sodium silver fluoride (Na$_5$AgF$_6$) (space group P2/m, #10), ε_[100] = +0.8%, uniaxial by PBE -> distance from silver to the furthest atom in its first coordination sphere 2.511 Å, mean strain normal to the load axis -0.232 %
intermetallic Co$_2$AgAl$_3$ (space group Cm, #8), at a pressure of 3 GPa by PBE -> distance from silver to the furthest atom in its first coordination sphere 3.045 Å, ΔV/V -2.174 %
intermetallic Ag$_3$Cu$_3$Sn$_2$ (space group Pm, #6), ε_[100] = +3%, uniaxial by PBE -> distance from silver to the furthest atom in its first coordination sphere 3.354 Å, mean strain normal to the load axis -1.259 %
PtAgCuAl (space group Pmmm), +2% biaxial strain in the (001) plane by PBEsol -> distance from silver to the furthest atom in its first coordination sphere 2.808 Å
intermetallic AgCu$_2$Sn (space group Pmm2, #25), ε_[001] = -1.5%, uniaxial by PBEsol -> distance from silver to the furthest atom in its first coordination sphere 2.971 Å, mean strain normal to the load axis 0.556 %
intermetallic AuAg$_{12}$In$_3$ (space group Pmmm, #47), ε_[010] = -0.8%, uniaxial by r2SCAN -> distance from silver to the furthest atom in its first coordination sphere 2.975 Å, mean strain normal to the load axis 0.283 %
intermetallic Ag$_5$CuSn$_2$ (space group P2$_1$/m, #11), ε_[001] = +2.4%, uniaxial by PBEsol -> distance from silver to the furthest atom in its first coordination sphere 3.164 Å, mean strain normal to the load axis -0.853 %
intermetallic Mo$_5$Ag$_2$ (space group Fmmm, #69) by r2SCAN -> distance from silver to the furthest atom in its first coordination sphere 3.243 Å
intermetallic Zr$_2$CoAg (space group Amm2, #38), (010) biaxial strain, ε = -0.5% by PBE -> distance from silver to the furthest atom in its first coordination sphere 3.349 Å, strain perpendicular to the (010) plane 0.685 %
intermetallic MoAg (space group Cmmm, #65), (010) biaxial strain, ε = +2.4% by PBEsol -> distance from silver to the furthest atom in its first coordination sphere 2.987 Å, strain perpendicular to the (010) plane -3.511 %
lithium silver aluminum nitride (Li$_2$AgAlN$_2$) (space group Pmn2$_1$, #31) by PBE -> distance from silver to the furthest atom in its first coordination sphere 2.999 Å
intermetallic Pt$_2$NiAg$_2$Cu$_7$ (space group Pmmm, #47), at a pressure of 8 GPa by PBEsol -> distance from silver to the furthest atom in its first coordination sphere 2.705 Å, ΔV/V -3.949 %